HgMg₂S₆Zn₃ (P3m1) | r2SCAN meta-GGA | conduction-band effective mass: 0.23 m₀